1. freestanding (011)-oriented ZrO2 thin film 8 cation layers thick, cut from the ferroelectric orthorhombic Pca2_1 phase, P ∥ c, 3 HF(ads) per face, 38 Å² cell: one-shot HSE06 on r²SCAN+rVV10 orbitals and geometries (remark: not checked against measurements; includes the effect of the field from its faces' net charge) surface excess energy per unit area relative to the parent crystal and gaseous HF at 0 K, averaged over both sides -0.726 J/m2, relative energy ΔE taking the bulk m-phase (P21/c) and isolated HF at 0 K as zero -152.0 meV per cation
2. freestanding (001)-oriented HfO2 thin film 5 cation layers thick, cut from the ferroelectric orthorhombic Pca2_1 phase, without surface passivation, polar axis along [001], surfaces designated by the film's polarization as cut: r²SCAN+rVV10 (remark: not checked against measurements; the film left that phase as it relaxed, and what it became depends on the search) slab energy in excess of the bulk crystal divided by the total area of both surfaces 2.027 J/m2, E_rel (reference: bulk monoclinic P21/c) 707.6 meV per cation, vacuum-level shift on going from the negatively to the positively polarised face -0.02 eV
3. freestanding (111)-oriented Hf0.5Zr0.5O2 thin film 3 cation layers thick, cut from the ferroelectric orthorhombic Pca2_1 phase, polarization along the c axis, alternating Hf/Zr layers, bare surfaces: LDA on r²SCAN+rVV10 geometries (remark: not checked against measurements; includes the effect of the field from its faces' net charge) slab energy in excess of the bulk crystal divided by the total area of both surfaces 1.517 J/m2, E_rel (reference: bulk monoclinic P21/c) 759.4 meV per cation